DFT results

Formula; Space group; Case; Theory; Remark; Result
Chevrel-phase YMo6S8; -; r2SCAN lattice parameters and atomic positions; r2SCAN + SOC; -; "specific Sharvin conductance, (0001) plane 0.247 ×10¹⁵ S/m²; specific Sharvin conductance, (10-10) plane 0.0938 ×10¹⁵ S/m²; specific Sharvin conductance, (11-20) plane 0.0936 ×10¹⁵ S/m²; specific Sharvin conductance, (10-11) plane 0.162 ×10¹⁵ S/m²"
CaAuIn2; Cmcm; r²SCAN meta-GGA geometry, axes labelled b, c, a from longest to shortest; r2SCAN + SOC; -; specific Sharvin conductance, (111) plane 0.383 ×10¹⁵ S/m²
Sr2Bi3; Pnna; r2SCAN-relaxed structure, c < b < a; DFT (r2SCAN); without dispersion, so weakly bound layers or chains may lie too far apart; "specific Sharvin conductance, (001) plane 0.225 ×10¹⁵ S/m²; specific Sharvin conductance, (100) plane 0.0748 ×10¹⁵ S/m²; specific Sharvin conductance, (010) plane 0.235 ×10¹⁵ S/m²; specific Sharvin conductance, (110) plane 0.217 ×10¹⁵ S/m²; specific Sharvin conductance, (101) plane 0.209 ×10¹⁵ S/m²; specific Sharvin conductance, (011) plane 0.196 ×10¹⁵ S/m²"
CoB; Pnma; r2SCAN structure, axes b < c < a; DFT (r2SCAN); it has a gap, or nearly one, in some functional, so may be no metal; specific Sharvin conductance, (111) plane 0.0556 ×10¹⁵ S/m²
YIrSn; Pnma; r2SCAN structure, axes b < a < c; DFT (r2SCAN); -; "specific Sharvin conductance, (001) plane 0.292 ×10¹⁵ S/m²; specific Sharvin conductance, (100) plane 0.488 ×10¹⁵ S/m²; specific Sharvin conductance, (010) plane 0.442 ×10¹⁵ S/m²; specific Sharvin conductance, (110) plane 0.480 ×10¹⁵ S/m²; specific Sharvin conductance, (101) plane 0.445 ×10¹⁵ S/m²; specific Sharvin conductance, (011) plane 0.414 ×10¹⁵ S/m²"
Ba2Cd3Bi4; Cmce; r²SCAN meta-GGA geometry, axes labelled b, c, a from longest to shortest; r2SCAN + SOC; without dispersion, so weakly bound layers or chains may lie too far apart; specific Sharvin conductance, (111) plane 0.212 ×10¹⁵ S/m²
YAu; Cmcm; r²SCAN meta-GGA geometry, axes labelled b, c, a from longest to shortest; hybrid DFT (HSE06); -; specific Sharvin conductance, (111) plane 0.514 ×10¹⁵ S/m²
ZrAs2; Pnma; crystal structure from r2SCAN, cell edges b, a, c in order of increasing length; hybrid DFT (HSE06); -; specific Sharvin conductance, (111) plane 0.0944 ×10¹⁵ S/m²